DFT results

SnIn3 (111) (space group Pm-3m) (13.6 Å thick film) was studied in DFT-LDA, where its vacuum work function equals 4.19 eV. Within HSE, PdCoZr4 (101) (space group P4/mcc) (6.2 Å thick film) is found to have a near-Fermi-level density of states (DOS, window half-width ≈ 0.2 eV) of 0.701 states/eV per atom. Within mTASK, V substituting for Ni in 2H-BaNiO3 (space group P63/mmc) (1 in 6) is found to have a total magnetization of the cell of 1 μ_B and a largest local magnetic moment (spin contribution) of 0.417 μ_B. Within r²SCAN, a neutral vacant copper site (Va_Cu) in CuBaAs (space group P213) (24 atoms per supercell) is found to have an average displacement of first-nearest-neighbor atoms away from the defect site of 0.094 Å and a largest displacement of a host atom of 0.218 Å. Within r²SCAN, a selenium dopant on a sulfur site (Se_S) (site 2 of 2) in In3ScS6 (space group R3) (1 out of 18) is found to have a lattice parameter a of 6.582 Å, a c-axis lattice parameter of 17.75 Å, a mean distance between the dopant and its 4 nearest neighbours of 2.716 Å and a relative variation of the volume per atom of 0.693 %. Within GGA-PBEsol, a gallium dopant on a gold site (Ga_Au) (next to 10 Au and 2 Sn) in zeta′-SnAu5 (with 20% gallium) is found to have a c-axis lattice parameter of 16.37 Å, a mean distance between the dopant and its 12 nearest neighbours of 3.036 Å and a relative variation of the volume per atom of 2.673 %. Within WC, a (001) surface slab of GaNbF6 (about 13 Å thick, orientation given in the ordered crystal's axes, with chlorine in place of the outermost fluorine) is found to have a VBM depth below vacuum of 7.26 eV. Within r²SCAN, neutral antisite silver on the tin sublattice (Ag_Sn) (4-fold site) in Sn3Ag4Ba2Ge (space group P-4m2) (30 atoms per supercell) is found to have a near-Fermi-level density of states (DOS, window half-width ≈ 0.4 eV) of 0.456 states/eV per atom. Within GGA-PBEsol, ZnHg3MgTe5 (space group R3m) is found to have an enthalpy of formation of -0.32 eV atom⁻¹. Within MEAM (force field), CrCo5 (space group C2/m) is found to have a volume of 11.1 Å^3/atom. Fe2BiSbO8 (space group Immm) was studied in DFT-LDA (remark: not the ground state; doubtful: it includes the strain energy of another functional's geometry), where its E_mix (ref. FeBiO4 and FeSbO4, both Cmmm) equals 7.937 meV per atom. VCa3N3 (001) (space group Cmcm) (5.0 Å thick film) was studied in HISS (remark: doubtful: it includes the strain energy of another functional's geometry), where its specific surface energy equals 0.91 J m-2.